{"compound": "stannite-type copper cobalt germanium sulfide", "method": "r2SCAN+rVV10", "remark": "not the ground state", "computed widest gap near the Fermi level [eV]": 0.299, "computed gap between filled and empty levels [eV]": 0.299}
{"compound": "trigonal BaPb₂S₃", "space_group": "P3̄m1, trigonal", "system": "P incorporated on the S sublattice (P_S) (next to 3 Ba and 3 Pb), 3.7% P-doped", "method": "GGA-PBEsol", "computed widest gap near the Fermi level [eV]": 0.970, "computed gap between filled and empty levels [eV]": 0.000}
{"compound": "Y4HfZrO10", "space_group": "P-1", "system": "N substituting for O (site 4 of 5), 1 in 20", "method": "HSE", "remark": "doubtful", "computed widest gap near the Fermi level [eV]": 2.709}
{"compound": "ZnGa2Se4", "space_group": "P-42m", "system": "As substituting for Se, 1 in 16", "method": "evGW0@r2SCAN", "computed widest gap near the Fermi level [eV]": 1.199, "computed gap between filled and empty levels [eV]": 1.199, "expt.": "undoped ZnGa2Se4 (phase not stated): band gap 2.2 eV (298 K, approximate)"}